Simulation summary

Pd2Si in Immm by GGA-PBEsol -> lowest optical phonon at the zone centre (negative if imaginary) 99.50 cm⁻¹, resistivity from phonons at 300 K (in the basal plane) 7.178 μΩ cm, resistivity from phonons at 300 K (along c) 10.33 μΩ cm, electron-phonon coupling constant λ 0.328, electrons' mean free path at 300 K 12.24 nm [observed: Pd2Si (Fe2P type, P-62m): resistivity = 13.7 μΩ cm (single crystal, along c, 298 K); Pd2Si (P-62m): resistivity = 18.91 μΩ cm (single crystal, in the basal plane, 293 K)]